Relaxed structures from a DFT study of SiHCl3 adsorbed on Si-terminated C54-TiSi2(111) precovered with 8.8 CH3 per nm²

They can include metastable forms and reference structures, such as a clean host or a free molecule. Learned potentials proposed many of the starting structures, and made any amorphous part.

A slab (C12Cl3H37Si49Ti24), relaxed in rev-vdW-DF2 with the first 30 atoms held:
125
Lattice="11.8869 0 0 -3.2621 11.4608 0 0 0 27.5" pbc="T T F"
Si 0.07 2.651 6
Si 6.014 2.651 6
Si 2.945 6.471 6
Si 8.889 6.471 6
Si -0.123 10.292 6
Si 5.82 10.292 6
Si 3.042 1.896 6.934
Si 8.986 1.896 6.934
Si -0.026 5.716 6.934
Si 5.917 5.716 6.934
Si 2.849 9.536 6.934
Si 8.792 9.536 6.934
Ti 5.072 0.384 7.256
Ti 11.016 0.384 7.256
Ti 2.004 4.204 7.256
Ti 7.947 4.204 7.256
Ti -1.065 8.024 7.256
Ti 4.879 8.024 7.256
Ti -0.968 3.448 8.19
Ti 4.975 3.448 8.19
Ti 1.907 7.269 8.19
Ti 7.85 7.269 8.19
Ti -1.162 11.089 8.19
Ti 4.782 11.089 8.19
Si 1.062 1.936 8.512
Si 7.005 1.936 8.512
Si 3.937 5.757 8.512
Si 9.88 5.757 8.512
Si 0.868 9.577 8.512
Si 6.812 9.577 8.512
Si 0.899 5.024 9.448
Si 6.836 5.02 9.445
Si 3.99 1.218 9.458
Si 9.936 1.213 9.459
Si -2.12 8.831 9.487
Si 3.82 8.825 9.485
Si 8.857 3.449 9.707
Si 2.913 3.456 9.709
Si 2.709 11.08 9.686
Si 8.661 11.078 9.698
Si -0.136 7.275 9.772
Si 5.809 7.278 9.773
Si 2.785 6.424 10.441
Si 8.705 6.414 10.417
Si -0.054 2.724 10.54
Si 5.892 2.727 10.539
Si -0.192 10.378 10.693
Si 5.759 10.371 10.702
Ti 1.949 1.22 11.071
Ti 7.894 1.218 11.07
Ti -1.041 5.022 11.116
Ti 4.913 5.028 11.132
Ti 1.779 8.72 11.187
Ti 7.732 8.712 11.19
Ti 4.941 0.413 11.891
Ti 10.886 0.401 11.905
Ti 1.862 4.198 11.884
Ti 7.815 4.2 11.883
Ti -1.032 8.145 11.978
Ti 4.887 8.12 11.977
Si -2.287 10.379 12.002
Si 3.649 10.38 11.971
Si 3.895 2.736 12.339
Si 9.84 2.731 12.354
Si 2.963 6.531 12.697
Si 8.938 6.529 12.654
Si 0.546 6.256 12.926
Si 6.526 6.282 12.924
Si 0.356 2.421 13.044
Si 6.298 2.421 13.037
Si 0.824 9.518 13.649
Si 6.784 9.497 13.643
H 2.855 0.322 13.941
H -1.666 8.269 13.917
H 4.296 8.283 13.941
H 8.923 0.362 13.961
H 10.709 0.597 14.006
H 4.618 0.667 13.959
C 3.328 3.474 14.062
C 9.274 3.483 14.073
H 2.394 4.087 14.064
H 8.341 4.098 14.069
C 6.615 11.342 14.21
C 0.576 11.361 14.187
C 5.005 9.07 14.311
C -0.904 8.96 14.364
H 4.425 9.993 14.428
H 4.113 4.126 14.464
H 10.061 4.132 14.478
H -1.456 9.865 14.64
H 3.133 2.643 14.758
H 9.068 2.656 14.769
C 0.293 6.017 14.828
C 6.369 6.022 14.838
C 0.437 2.173 14.973
C 6.379 2.202 14.966
H 5.748 5.125 14.983
H 8.366 7.958 14.998
H 2.482 8.084 15.018
H 0.681 5.038 15.142
H -0.786 6.038 15.057
C 7.86 8.922 15.122
C 1.944 9.034 15.128
H 0.933 1.214 15.198
H 6.984 1.309 15.197
H 7.342 5.829 15.316
H -0.644 8.426 15.291
H 5.217 8.697 15.327
H 8.618 9.689 15.326
H 2.68 9.83 15.298
H 0.657 11.298 15.286
H 6.674 11.256 15.308
H -0.57 2.145 15.414
H 5.38 2.053 15.401
H 0.783 6.78 15.445
H 5.893 6.852 15.374
H 1.001 2.972 15.474
H 6.838 3.068 15.462
H 3.296 6.059 15.909
H 7.216 8.86 16.015
H 1.315 8.98 16.032
Si 3.491 5.938 17.369
Cl 4.511 4.214 17.786
Cl 4.554 7.55 18.059
Cl 1.678 5.888 18.314

A slab (C12Cl3H37Si49Ti24), relaxed in rev-vdW-DF2 with the first 30 atoms held:
125
Lattice="11.8869 0 0 -3.2621 11.4608 0 0 0 27.5" pbc="T T F"
Si 0.07 2.651 6
Si 6.014 2.651 6
Si 2.945 6.471 6
Si 8.889 6.471 6
Si -0.123 10.292 6
Si 5.82 10.292 6
Si 3.042 1.896 6.934
Si 8.986 1.896 6.934
Si -0.026 5.716 6.934
Si 5.917 5.716 6.934
Si 2.849 9.536 6.934
Si 8.792 9.536 6.934
Ti 5.072 0.384 7.256
Ti 11.016 0.384 7.256
Ti 2.004 4.204 7.256
Ti 7.947 4.204 7.256
Ti -1.065 8.024 7.256
Ti 4.879 8.024 7.256
Ti -0.968 3.448 8.19
Ti 4.975 3.448 8.19
Ti 1.907 7.269 8.19
Ti 7.85 7.269 8.19
Ti -1.162 11.089 8.19
Ti 4.782 11.089 8.19
Si 1.062 1.936 8.512
Si 7.005 1.936 8.512
Si 3.937 5.757 8.512
Si 9.88 5.757 8.512
Si 0.868 9.577 8.512
Si 6.812 9.577 8.512
Si 0.892 5.02 9.445
Si 6.843 5.024 9.448
Si 3.992 1.213 9.459
Si 9.934 1.218 9.457
Si -2.124 8.825 9.485
Si 3.824 8.831 9.488
Si 2.913 3.449 9.707
Si 8.856 3.456 9.709
Si 2.717 11.078 9.699
Si 8.653 11.08 9.686
Si -0.135 7.278 9.774
Si 5.807 7.275 9.772
Si 2.762 6.414 10.417
Si 8.728 6.424 10.441
Si -0.052 2.727 10.539
Si 5.889 2.724 10.54
Si -0.185 10.371 10.702
Si 5.752 10.377 10.693
Ti 1.951 1.218 11.07
Ti 7.893 1.22 11.07
Ti -1.03 5.028 11.133
Ti 4.902 5.022 11.115
Ti 1.788 8.712 11.19
Ti 7.723 8.719 11.187
Ti 4.942 0.401 11.905
Ti 10.885 0.413 11.891
Ti 1.872 4.2 11.882
Ti 7.804 4.198 11.884
Ti -1.057 8.119 11.977
Ti 4.911 8.145 11.979
Si -2.296 10.38 11.971
Si 3.657 10.379 12.003
Si 9.837 2.734 12.339
Si 3.897 2.732 12.353
Si 2.995 6.529 12.654
Si 8.905 6.531 12.697
Si 0.584 6.282 12.924
Si 6.488 6.254 12.926
Si 0.353 2.423 13.036
Si 6.299 2.419 13.044
Si 0.839 9.499 13.643
Si 6.768 9.515 13.65
H 8.802 0.321 13.941
H -1.647 8.28 13.942
H 4.275 8.271 13.917
H 2.969 0.36 13.96
H 4.753 0.605 14.003
H 10.566 0.663 13.96
C 3.33 3.482 14.072
C 9.27 3.473 14.062
H 2.397 4.098 14.068
H 8.336 4.087 14.064
C 0.664 11.344 14.208
C 6.522 11.359 14.188
C -0.939 9.068 14.311
C 5.041 8.958 14.365
H -1.521 9.99 14.428
H 4.118 4.131 14.478
H 10.056 4.125 14.463
H 4.491 9.864 14.645
H 9.075 2.642 14.757
H 3.123 2.655 14.768
C 0.427 6.024 14.838
C 6.234 6.014 14.828
C 0.434 2.206 14.965
C 6.38 2.169 14.973
H -0.204 5.134 14.985
H 2.421 7.963 15.001
H 8.425 8.08 15.019
H 6.616 5.031 15.14
H 5.155 6.04 15.057
C 1.916 8.929 15.122
C 7.888 9.03 15.129
H 6.874 1.208 15.196
H 1.042 1.316 15.198
H 1.399 5.82 15.314
H 5.3 8.42 15.29
H -0.726 8.696 15.327
H 2.676 9.696 15.321
H 8.623 9.826 15.3
H 0.726 11.258 15.306
H 6.602 11.296 15.287
H -0.565 2.054 15.4
H 5.374 2.143 15.414
H 6.728 6.772 15.447
H -0.038 6.858 15.376
H 6.946 2.966 15.475
H 0.889 3.075 15.46
H 9.23 6.039 15.905
H 1.274 8.871 16.016
H 7.258 8.975 16.032
Si 9.427 5.918 17.365
Cl 10.45 4.196 17.782
Cl -1.399 7.531 18.053
Cl 7.614 5.866 18.311

A slab (C12Cl3H37Si49Ti24), relaxed in rev-vdW-DF2 with the first 30 atoms held:
125
Lattice="11.8869 0 0 -3.2621 11.4608 0 0 0 27.5" pbc="T T F"
Si 0.07 2.651 6
Si 6.014 2.651 6
Si 2.945 6.471 6
Si 8.889 6.471 6
Si -0.123 10.292 6
Si 5.82 10.292 6
Si 3.042 1.896 6.934
Si 8.986 1.896 6.934
Si -0.026 5.716 6.934
Si 5.917 5.716 6.934
Si 2.849 9.536 6.934
Si 8.792 9.536 6.934
Ti 5.072 0.384 7.256
Ti 11.016 0.384 7.256
Ti 2.004 4.204 7.256
Ti 7.947 4.204 7.256
Ti -1.065 8.024 7.256
Ti 4.879 8.024 7.256
Ti -0.968 3.448 8.19
Ti 4.975 3.448 8.19
Ti 1.907 7.269 8.19
Ti 7.85 7.269 8.19
Ti -1.162 11.089 8.19
Ti 4.782 11.089 8.19
Si 1.062 1.936 8.512
Si 7.005 1.936 8.512
Si 3.937 5.757 8.512
Si 9.88 5.757 8.512
Si 0.868 9.577 8.512
Si 6.812 9.577 8.512
Si 0.897 5.019 9.448
Si 6.839 5.02 9.447
Si 3.995 1.212 9.457
Si 9.939 1.212 9.457
Si -2.122 8.828 9.488
Si 3.821 8.828 9.488
Si 2.912 3.451 9.707
Si 8.855 3.451 9.707
Si 2.718 11.074 9.697
Si 8.661 11.075 9.695
Si -0.136 7.277 9.773
Si 5.807 7.278 9.774
Si 2.772 6.422 10.431
Si 8.713 6.421 10.428
Si -0.054 2.725 10.545
Si 5.89 2.727 10.544
Si -0.196 10.372 10.694
Si 5.75 10.371 10.698
Ti 1.953 1.217 11.065
Ti 7.897 1.215 11.062
Ti -1.042 5.024 11.116
Ti 4.904 5.027 11.118
Ti 1.782 8.721 11.183
Ti 7.726 8.718 11.187
Ti 4.938 0.398 11.895
Ti 10.884 0.404 11.892
Ti 1.867 4.189 11.888
Ti 7.809 4.186 11.888
Ti -1.044 8.133 11.981
Ti 4.897 8.128 11.987
Si -2.289 10.379 12.008
Si 3.659 10.378 12.012
Si 3.914 2.735 12.335
Si 9.855 2.736 12.343
Si 2.955 6.535 12.679
Si 8.911 6.528 12.674
Si 0.546 6.247 12.931
Si 6.502 6.254 12.927
Si 0.373 2.391 13.046
Si 6.32 2.381 13.042
Si 0.827 9.52 13.638
Si 6.769 9.511 13.642
H 2.816 0.297 13.945
H 8.764 0.292 13.934
H 4.563 0.694 13.942
H 10.515 0.678 13.946
H -1.664 8.263 13.916
H 4.272 8.263 13.921
C 3.366 3.483 14.061
C 9.3 3.474 14.072
H 2.435 4.099 14.075
H 8.368 4.088 14.079
C 0.55 11.362 14.178
C 6.494 11.353 14.177
C -0.882 8.93 14.366
C 5.069 8.906 14.38
H 4.16 4.135 14.452
H 10.089 4.122 14.475
H -1.422 9.827 14.686
H 4.542 9.801 14.728
H 9.104 2.637 14.76
H 3.173 2.651 14.756
C 0.306 5.994 14.835
C 6.295 5.977 14.834
C 0.452 2.121 14.969
C 6.401 2.085 14.964
H 2.481 8.097 15.034
H 8.436 8.101 15.038
H 0.668 4.998 15.127
H 6.617 4.955 15.081
H -0.768 6.048 15.078
H 5.233 6.072 15.11
C 1.954 9.055 15.114
C 7.9 9.054 15.119
H 0.929 1.149 15.181
H 6.873 1.108 15.161
H 5.355 8.316 15.262
H -0.602 8.364 15.267
H 2.697 9.851 15.25
H 8.634 9.858 15.258
H 0.649 11.299 15.276
H 6.582 11.292 15.276
H -0.554 2.106 15.411
H 5.394 2.066 15.406
H 1.033 2.901 15.48
H 6.987 2.857 15.482
H 0.836 6.73 15.452
H 6.878 6.668 15.456
H 1.331 9.037 16.024
H 7.274 9.028 16.026
H 5.462 4.113 17.23
Cl 3.066 5.739 17.247
Cl 3.167 2.45 17.83
Si 4.204 4.21 17.992
Cl 4.613 4.57 19.962

A slab (C12Cl3H37Si49Ti24), relaxed in rev-vdW-DF2 with the first 30 atoms held:
125
Lattice="11.8869 0 0 -3.2621 11.4608 0 0 0 27.5" pbc="T T F"
Si 0.07 2.651 6
Si 6.014 2.651 6
Si 2.945 6.471 6
Si 8.889 6.471 6
Si -0.123 10.292 6
Si 5.82 10.292 6
Si 3.042 1.896 6.934
Si 8.986 1.896 6.934
Si -0.026 5.716 6.934
Si 5.917 5.716 6.934
Si 2.849 9.536 6.934
Si 8.792 9.536 6.934
Ti 5.072 0.384 7.256
Ti 11.016 0.384 7.256
Ti 2.004 4.204 7.256
Ti 7.947 4.204 7.256
Ti -1.065 8.024 7.256
Ti 4.879 8.024 7.256
Ti -0.968 3.448 8.19
Ti 4.975 3.448 8.19
Ti 1.907 7.269 8.19
Ti 7.85 7.269 8.19
Ti -1.162 11.089 8.19
Ti 4.782 11.089 8.19
Si 1.062 1.936 8.512
Si 7.005 1.936 8.512
Si 3.937 5.757 8.512
Si 9.88 5.757 8.512
Si 0.868 9.577 8.512
Si 6.812 9.577 8.512
Si 0.898 5.023 9.449
Si 6.836 5.018 9.444
Si 3.992 1.217 9.457
Si 9.931 1.218 9.453
Si -2.126 8.828 9.485
Si 3.823 8.826 9.489
Si 2.912 3.454 9.708
Si 8.857 3.453 9.708
Si 2.712 11.078 9.688
Si 8.653 11.086 9.691
Si -0.135 7.277 9.773
Si 5.808 7.277 9.775
Si 2.778 6.424 10.438
Si 8.708 6.408 10.422
Si -0.057 2.722 10.539
Si 5.89 2.728 10.54
Si -0.186 10.376 10.693
Si 5.769 10.372 10.708
Ti 1.948 1.22 11.072
Ti 7.895 1.219 11.064
Ti -1.037 5.023 11.126
Ti 4.908 5.028 11.122
Ti 1.783 8.722 11.191
Ti 7.728 8.698 11.192
Ti 4.94 0.408 11.892
Ti 10.89 0.422 11.899
Ti 1.867 4.203 11.883
Ti 7.808 4.192 11.885
Ti -1.042 8.131 11.975
Ti 4.9 8.12 11.987
Si -2.29 10.369 11.965
Si 3.66 10.386 11.978
Si 3.904 2.739 12.333
Si 9.837 2.736 12.368
Si 2.97 6.537 12.692
Si 8.93 6.516 12.662
Si 0.557 6.265 12.931
Si 6.51 6.256 12.929
Si 0.347 2.443 13.044
Si 6.307 2.397 13.038
Si 0.809 9.529 13.642
H 9.321 0.407 13.665
Si 6.82 9.38 13.696
H 2.827 0.324 13.934
H 4.584 0.687 13.949
H -1.665 8.255 13.92
H 4.268 8.328 13.948
H 11.083 0.236 14.116
C 3.325 3.478 14.05
C 9.267 3.478 14.092
H 2.389 4.088 14.052
H 8.334 4.092 14.091
C 6.81 11.237 14.184
C 0.552 11.372 14.179
C 5.018 9.06 14.346
C -0.925 8.979 14.351
H 4.1 4.138 14.461
H 10.056 4.124 14.498
H 4.5 10.021 14.457
H -1.499 9.881 14.593
H 3.125 2.646 14.742
H 9.066 2.644 14.782
C 0.297 6.044 14.835
C 6.321 5.966 14.838
H 5.816 4.994 14.943
C 6.395 2.145 14.965
C 0.431 2.209 14.973
H -0.785 6.033 15.05
H 8.404 7.831 15.043
H 2.46 8.095 15.028
C 1.937 9.055 15.116
H 6.985 1.236 15.175
H 1.009 1.299 15.208
H 0.718 5.084 15.166
C 7.867 8.776 15.186
H -0.665 8.479 15.297
H 2.685 9.846 15.255
H 0.636 11.309 15.278
H 6.562 11.31 15.255
H 5.397 2.006 15.406
H -0.575 2.092 15.4
H 7.291 5.893 15.352
H 5.708 6.714 15.357
H 0.757 6.829 15.446
H 5.184 8.662 15.362
H 8.601 9.551 15.444
H 6.879 2.993 15.469
H 0.92 3.054 15.478
H 1.318 9.034 16.029
H 7.201 8.661 16.056
Cl 3.17 5.847 17.13
H 5.578 4.25 17.363
Cl 3.256 2.574 17.798
Si 4.255 4.35 18.008
Cl 4.486 4.761 19.997

A slab (C12Cl3H37Si49Ti24), relaxed in rev-vdW-DF2 with the first 30 atoms held:
125
Lattice="11.8869 0 0 -3.2621 11.4608 0 0 0 27.5" pbc="T T F"
Si 0.07 2.651 6
Si 6.014 2.651 6
Si 2.945 6.471 6
Si 8.889 6.471 6
Si -0.123 10.292 6
Si 5.82 10.292 6
Si 3.042 1.896 6.934
Si 8.986 1.896 6.934
Si -0.026 5.716 6.934
Si 5.917 5.716 6.934
Si 2.849 9.536 6.934
Si 8.792 9.536 6.934
Ti 5.072 0.384 7.256
Ti 11.016 0.384 7.256
Ti 2.004 4.204 7.256
Ti 7.947 4.204 7.256
Ti -1.065 8.024 7.256
Ti 4.879 8.024 7.256
Ti -0.968 3.448 8.19
Ti 4.975 3.448 8.19
Ti 1.907 7.269 8.19
Ti 7.85 7.269 8.19
Ti -1.162 11.089 8.19
Ti 4.782 11.089 8.19
Si 1.062 1.936 8.512
Si 7.005 1.936 8.512
Si 3.937 5.757 8.512
Si 9.88 5.757 8.512
Si 0.868 9.577 8.512
Si 6.812 9.577 8.512
Si 0.96 5.029 9.44
Si -2.122 8.844 9.432
Si 3.97 1.192 9.464
Si 9.904 1.211 9.472
Si 6.865 5.057 9.479
Si 3.812 8.834 9.46
Si 2.937 3.437 9.713
Si 8.836 3.47 9.724
Si -0.161 7.247 9.693
Si 2.727 11.092 9.73
Si 8.633 11.081 9.717
Si 5.838 7.276 9.808
Si 5.865 2.63 10.44
Si -0.009 2.666 10.504
Si 2.835 6.523 10.517
Si -0.267 10.356 10.529
Si 8.837 6.462 10.604
Si 5.675 10.303 10.717
Ti 7.783 8.858 11.025
Ti -0.961 4.966 11.072
Ti 1.674 8.791 11.078
Ti 2.02 1.193 11.212
Ti 7.986 1.205 11.18
Ti 4.848 4.942 11.175
Ti 1.854 4.194 11.807
Ti -1.179 8.043 11.844
Ti 4.899 0.382 11.892
Ti 10.827 0.458 11.935
Ti 7.821 4.373 11.899
Ti 4.614 7.978 11.896
Si 9.821 2.897 12.283
Si 3.549 10.266 12.255
Si -2.338 10.324 12.386
Si 6.045 2.699 12.703
Si 0.591 6.331 12.75
Si 3.644 2.564 12.843
Si 3.114 6.093 12.842
Si 8.316 6.993 12.82
Si 0.239 2.596 13.032
Si 0.064 10.05 13.018
H 8.072 0.978 13.247
Si 6.109 6.051 13.212
C 9.108 0.544 13.329
Si 6.566 8.551 13.283
H 5.697 10.935 13.559
H 8.299 4.421 13.939
H 4.071 8.305 13.899
H 5.382 0.209 14.017
C 9.14 3.678 13.968
H -1.303 7.664 13.958
C 2.978 10.943 14.003
C -2.905 10.938 14.145
H 11.309 0.073 14.183
C 9.565 7.284 14.223
C 3.373 7.455 14.161
H 9.464 1.035 14.252
H 9.969 4.231 14.426
H 2.412 7.926 14.395
H 7.049 -0.001 14.531
H 1.138 0.099 14.596
H 2.642 10.098 14.613
H 8.791 2.897 14.659
C 0.56 6.196 14.709
C 3.477 2.73 14.768
H 9.742 6.365 14.793
H 8.799 10.064 14.784
H 9.143 8.041 14.898
C 0.144 2.62 14.972
H -0.304 5.583 14.999
C 0.067 9.996 14.962
H 2.808 3.547 15.078
C 5.907 5.532 15.056
H 1.458 5.689 15.092
H 3.803 7.004 15.068
H 3.07 1.787 15.168
H 4.46 2.888 15.233
H 4.942 5.031 15.217
H 0.463 7.162 15.225
C 6.519 8.968 15.16
H 11.072 2.215 15.325
H 6.693 4.81 15.327
H 0.866 9.328 15.317
H -0.886 9.607 15.348
H 6.617 10.047 15.334
H 0.949 2.01 15.398
H 0.261 3.639 15.363
H 0.245 10.99 15.401
H 5.544 8.659 15.567
H 5.979 6.383 15.748
H 7.301 8.457 15.742
Cl 6.774 2.037 16.787
Cl 9.718 0.64 17.483
Cl 3.666 10.255 17.597
Si 7.725 0.645 17.946
H 7.554 0.99 19.37
